DFT results

According to r2SCAN+rVV10, C11H9CuN2O6P (P-1) has a mean Bader basin volume (N) of 12.4 Å³, a mean Bader basin volume (H) of 4.9 Å³, a mean Bader basin volume (Cu) of 10.9 Å³, a mean Bader basin volume (C) of 9.5 Å³, a mean Bader basin volume (P) of 2.8 Å³ and a mean Bader basin volume (O) of 16.6 Å³.
At the r²SCAN level, Cu₂MgO₄ (R3m, No. 160) shows a mean Bader basin volume (Cu) of 8.3 Å³, a mean Bader basin volume (Mg) of 4.7 Å³ and a mean Bader basin volume (O) of 12.3 Å³.
At the r²SCAN level, RbLi₄Ag₃F₁₂ (Im3̄, No. 204) shows a mean Bader basin volume (Rb) of 19.8 Å³, a mean Bader basin volume (Li) of 3.0 Å³, a mean Bader basin volume (Ag) of 14.4 Å³ and a mean Bader basin volume (F) of 12.9 Å³.
According to r²SCAN, Sc₃Pt₄In (R3̄m, No. 166) has a mean Bader basin volume (Sc) of 9.9 Å³, a mean Bader basin volume (Pt) of 23.8 Å³ and a mean Bader basin volume (In) of 16.7 Å³.
According to r²SCAN, Y2Pt4AuGa3 (P-4m2) has a mean Bader basin volume (Y) of 15.3 Å³, a mean Bader basin volume (Pt) of 23.2 Å³, a mean Bader basin volume (Au) of 21.5 Å³ and a mean Bader basin volume (Ga) of 13.8 Å³.
At the r2SCAN+rVV10 level, Ca(OH)2 (P-3m1) shows a mean Bader basin volume (Ca) of 12.0 Å³, a mean Bader basin volume (O) of 17.7 Å³ and a mean Bader basin volume (H) of 2.5 Å³.
At the r²SCAN level, Sc₂RhIrIn₄ (Amm2, No. 38) shows a mean Bader basin volume (Sc) of 12.3 Å³, a mean Bader basin volume (Rh) of 23.1 Å³, a mean Bader basin volume (Ir) of 25.9 Å³ and a mean Bader basin volume (In) of 22.3 Å³.
At the r²SCAN level, Ca₈RuAg₂ (Cm, No. 8) shows a mean Bader basin volume (Ca) of 22.1 Å³, a mean Bader basin volume (Ru) of 62.4 Å³ and a mean Bader basin volume (Ag) of 59.6 Å³.
At the r2SCAN+rVV10 level, Tl₂Hg₂ZrCl₆ (C2/m, No. 12) shows a mean Bader basin volume (Tl) of 30.1 Å³, a mean Bader basin volume (Hg) of 36.1 Å³, a mean Bader basin volume (Zr) of 11.6 Å³ and a mean Bader basin volume (Cl) of 29.7 Å³.
According to r²SCAN, Rb3PO4·7H2O (P21) has a mean Bader basin volume (Rb) of 25.9 Å³, a mean Bader basin volume (H) of 1.8 Å³, a mean Bader basin volume (P) of 2.9 Å³ and a mean Bader basin volume (O) of 18.3 Å³.
According to r²SCAN, SrPtN (P4/mmm, No. 123) has a mean Bader basin volume (Sr) of 17.6 Å³, a mean Bader basin volume (Pt) of 26.6 Å³ and a mean Bader basin volume (N) of 12.8 Å³.
According to r2SCAN+rVV10, Li2PtI6 (R-3) has a mean Bader basin volume (Li) of 4.0 Å³, a mean Bader basin volume (Pt) of 18.6 Å³ and a mean Bader basin volume (I) of 43.1 Å³.
According to r²SCAN, Sc₅CuAg₄ (P4/mmm, No. 123) has a mean Bader basin volume (Sc) of 12.0 Å³, a mean Bader basin volume (Cu) of 23.6 Å³ and a mean Bader basin volume (Ag) of 27.3 Å³.
According to r2SCAN+U, CaPuGe₂O₇ (C2, No. 5) has a mean Bader basin volume (Ca) of 12.7 Å³, a mean Bader basin volume (Pu) of 16.9 Å³, a mean Bader basin volume (Ge) of 7.8 Å³ and a mean Bader basin volume (O) of 16.3 Å³.
At the r²SCAN level, CaCo3As2 (C2/m) shows a mean Bader basin volume (Ca) of 13.4 Å³, a mean Bader basin volume (Co) of 12.2 Å³ and a mean Bader basin volume (As) of 21.8 Å³.
At the r²SCAN level, Ca₂MgZn₅ (Cmcm, No. 63) shows a mean Bader basin volume (Ca) of 15.4 Å³, a mean Bader basin volume (Mg) of 17.3 Å³ and a mean Bader basin volume (Zn) of 23.6 Å³.
At the r²SCAN level, K3Co(CN)6 (P21/c) shows a mean Bader basin volume (K) of 21.6 Å³, a mean Bader basin volume (Co) of 7.8 Å³, a mean Bader basin volume (C) of 10.9 Å³ and a mean Bader basin volume (N) of 24.4 Å³.
At the r²SCAN level, AgSeO₄ (Pnma, No. 62) shows a mean Bader basin volume (Ag) of 15.7 Å³, a mean Bader basin volume (Se) of 8.6 Å³ and a mean Bader basin volume (O) of 15.6 Å³.
According to r²SCAN, YSc12Al3 (P4/mmm) has a mean Bader basin volume (Y) of 25.6 Å³, a mean Bader basin volume (Sc) of 18.6 Å³ and a mean Bader basin volume (Al) of 37.3 Å³.
According to r²SCAN, Mg3P2 (R-3c) has a mean Bader basin volume (Mg) of 6.8 Å³ and a mean Bader basin volume (P) of 41.7 Å³.
At the r2SCAN+rVV10 level, C₁₀H₄Cl₂N₂S (P1̄, No. 2) shows a mean Bader basin volume (C) of 9.3 Å³, a mean Bader basin volume (H) of 7.1 Å³, a mean Bader basin volume (N) of 15.9 Å³, a mean Bader basin volume (S) of 21.7 Å³ and a mean Bader basin volume (Cl) of 29.2 Å³.
According to r²SCAN, Pd₃Au₇ (C2/m, No. 12) has a mean Bader basin volume (Pd) of 15.3 Å³ and a mean Bader basin volume (Au) of 17.3 Å³.
At the r²SCAN level, Mg₃PdAu₂ (P4/mmm, No. 123) shows a mean Bader basin volume (Mg) of 5.6 Å³, a mean Bader basin volume (Pd) of 26.7 Å³ and a mean Bader basin volume (Au) of 28.9 Å³.
According to r2SCAN+rVV10, In₂Te₃ (indium sesquitelluride) (C2/m, No. 12) has a mean Bader basin volume (In) of 19.9 Å³ and a mean Bader basin volume (Te) of 40.9 Å³.
According to r²SCAN, YCo₂Sn₂ (P2₁/m, No. 11) has a mean Bader basin volume (Y) of 16.7 Å³, a mean Bader basin volume (Co) of 16.7 Å³ and a mean Bader basin volume (Sn) of 23.3 Å³.
According to r2SCAN+rVV10, FrKSnS₃ (C2/m, No. 12) has a mean Bader basin volume (Fr) of 43.4 Å³, a mean Bader basin volume (K) of 22.7 Å³, a mean Bader basin volume (Sn) of 18.8 Å³ and a mean Bader basin volume (S) of 37.8 Å³.
At the r²SCAN level, La3Ag2Zn2Si4 (Immm) shows a mean Bader basin volume (La) of 22.6 Å³, a mean Bader basin volume (Ag) of 23.5 Å³, a mean Bader basin volume (Zn) of 15.6 Å³ and a mean Bader basin volume (Si) of 22.1 Å³.
According to r2SCAN+U, LaCeTi₂O₆ (Pmn2₁, No. 31) has a mean Bader basin volume (La) of 17.6 Å³, a mean Bader basin volume (Ce) of 17.1 Å³, a mean Bader basin volume (Ti) of 7.8 Å³ and a mean Bader basin volume (O) of 12.5 Å³.
According to r²SCAN, Ti₆PdSe₂ (P6̄2m, No. 189) has a mean Bader basin volume (Ti) of 12.5 Å³, a mean Bader basin volume (Pd) of 24.4 Å³ and a mean Bader basin volume (Se) of 23.2 Å³.
According to r²SCAN, ZrRhIrSn (F4̄3m, No. 216) has a mean Bader basin volume (Zr) of 12.5 Å³, a mean Bader basin volume (Rh) of 18.2 Å³, a mean Bader basin volume (Ir) of 21.8 Å³ and a mean Bader basin volume (Sn) of 16.5 Å³.
At the r²SCAN level, NaTlHgF₆ (P4₂nm, No. 102) shows a mean Bader basin volume (Na) of 8.2 Å³, a mean Bader basin volume (Tl) of 15.4 Å³, a mean Bader basin volume (Hg) of 18.8 Å³ and a mean Bader basin volume (F) of 16.5 Å³.
According to r²SCAN, ScHf₃Pt₂ (Pmc2₁, No. 26) has a mean Bader basin volume (Sc) of 11.8 Å³, a mean Bader basin volume (Hf) of 15.4 Å³ and a mean Bader basin volume (Pt) of 31.7 Å³.